First-principles data

Calculations on an O atom (bonded to 1 In, 1 Ga and 2 Zn; 2.47 Å from the defect) at interstitial H (charge -1; as H on metal; nearest metals Zn at 1.6 Å, Zn at 1.7 Å, In at 3.2 Å, In at 3.4 Å and Zn at 3.4 Å) in reduced-density amorphous InGaZnO4 (ρ = 5.53 g cm⁻³) with HSE06 on r2SCAN geometries (remark: such values missed their lab check; a learned potential made the glass; usually not the lowest form at this charge) yield a quadrupole coupling C_Q of ¹⁷O of 3.08 MHz.